## gas-phase ligand exchange Rh(cod)Cp + AlH3 → RhH(cod) + AlH2Cp, cod: 1,5-cyclooctadiene
transition-state theory with Eckart tunneling on ωB97M-V//ωB97X-D3(BJ) results
remark: not checked against measurements; in ωB97M-V at 300 °C it's limited by the products' separation, so only an upper bound; one step's saddle wasn't found in DFT
log10 of the rate constant in cm³ molecule⁻¹ s⁻¹ (100 °C, high-pressure limit): -24.6
log10 of the rate constant in cm³ molecule⁻¹ s⁻¹ (200 °C, high-pressure limit): -20.8
log10 of the rate constant in cm³ molecule⁻¹ s⁻¹ (300 °C, high-pressure limit): -18.4
log10 of the rate constant in cm³ molecule⁻¹ s⁻¹ (400 °C, high-pressure limit): -16.7

## a-InGaZnO4 (cooling rate 3 K/ps), O atom (bonded to 1 In and 2 Ga; 3.73 Å from the defect) at interstitial H (charge +1; as a hydroxyl; nearest metals Zn at 2.4 Å, Zn at 2.5 Å, In at 2.6 Å, In at 2.8 Å and Ga at 3.3 Å)
HSE06 on r2SCAN geometries results
remark: such values missed their lab check; a learned potential made the glass
quadrupole coupling C_Q of ¹⁷O: 6.25 MHz

## gas-phase formation of ZrHCl3 and BH2Cl from ZrCl4 and BH3 via ligand exchange
collision-limit rate theory on ωB97M-V//ωB97X-D3(BJ) results
remark: not checked against measurements; no saddle was found, and the real rate may be far lower
log10 of an upper bound on the reaction probability per collision (100 °C, high-pressure limit): -12.2
log10 of an upper bound on the reaction probability per collision (200 °C, high-pressure limit): -9.3
log10 of an upper bound on the reaction probability per collision (300 °C, high-pressure limit): -7.4
log10 of an upper bound on the reaction probability per collision (400 °C, high-pressure limit): -6.1

## the reaction cyclo[C(CCH3)CHCHCHCH]* → cyclo[C(CCH3)CCHCHCH]* + H* on Si-terminated CoSi2(111)
rev-vdW-DF2 results
remark: this method missed its lab check
activation barrier from the adsorbed reactant: 0.50 eV

## aqueous cleavage of the Si-N bond of SiH(NH2)2-NHSiH3 (a cluster model of hydrogen-rich nitride or polysilazane) by F⁻, explicit solvation by 3 further H2O, 1 mol dm⁻³ etchant, by an associative mechanism
LC-ωPBE-D3(BJ)/SMD//B3LYP-D4 results
remark: this method missed its lab check
Gibbs energy of the product complex relative to the separated reactants (25 °C): 10.7 kJ/mol

## solid Ti(C12H26N2O2)(OiPr)2 (C12H26N2O2 has SMILES CN(CCN(C)CC(C)(C)[O-])CC(C)(C)[O-]), molecular crystal, space group P-1, Z = 2 in the primitive cell
rev-vdW-DF2 results
remark: this method missed its lab check on differences between like compounds; this functional's sublimation energies depend on the pseudopotentials
static sublimation energy (no vibrations): 123.0 kJ/mol
sublimation enthalpy at 298 K (estimated as the static energy minus 2RT): 118.0 kJ/mol
energy to separate the crystal into unrelaxed molecules: 125.8 kJ/mol
energy change of a free molecule on relaxing from its shape in the crystal: -2.8 kJ/mol

## Hf0.5Zr0.5O2:Ce (Pca2₁, Ce on 6.25% of cation sites), ε = +3% (biaxial), (111) film, Hf15Zr15Ce2O64 SQS supercell, uniform P reversal, oxygen moving across the cation planes via a Pbcm structure
HSE06 on r2SCAN+rVV10 geometries results
theoretical band gap (at the transition state): 3.73 eV

## rutile TiO2 with 4 Ti replaced by La and 2 oxygen vacancies in a supercell of 8 formula units, lowest arrangement found, stress-free, space group Cc, the ideal rutile cell's axes a ≤ b, single domain at 0 K and fixed strain
r2SCAN+rVV10 with PBEsol's Born charges and ε∞ results
remark: this method missed its lab check; the rutile cell is probably only metastable; the rutile cell is partly reconstructed; undoped rutile TiO2 comes out much too soft
permittivity between fields of ±1 MV/cm (along c): 25.4
polarization induced by 1 MV/cm (along c, in the stiffer sense): 2.15 μC/cm²
energy density stored at 1 MV/cm (along c, in the stiffer sense): 1.07 J/cm³
polarization induced by 1 MV/cm (along c, in the softer sense): 2.17 μC/cm²
energy density stored at 1 MV/cm (along c, in the softer sense): 1.08 J/cm³